We ran LAK on r2SCAN geometries on an O atom (bonded to 1 In and 2 Ga; 2.75 Å from the defect) at an O vacancy holding one H (charge +1; as H on metal; the missing O was bonded to 3 Ga; nearest metals Ga at 1.9 Å, Ga at 2.3 Å, Ga at 2.7 Å, Ga at 2.9 Å and Ga at 2.9 Å) in indium gallium oxide (amorphous, 1 In per 2 Ga) (remark: such values missed their lab check; a learned potential made the glass) and found that its quadrupole coupling C_Q of ¹⁷O is 4.99 MHz.
When an O atom (bonded to 2 Ga and 2 Zn; to 2 Ga and 1 Zn without the defect; 2.62 Å from the defect) at an O vacancy holding two H (charge 0; as two H on metals; the missing O was bonded to 3 Ga; nearest metals Ga at 1.7 Å, Ga at 1.9 Å, Ga at 2.1 Å, Zn at 2.9 Å and Ga at 3.0 Å) in gallium zinc oxide (amorphous, 5 Ga per 1 Zn) is calculated with HSE06 on r2SCAN geometries (remark: such values missed their lab check; a learned potential made the glass), the quadrupole coupling C_Q of ¹⁷O is 2.40 MHz.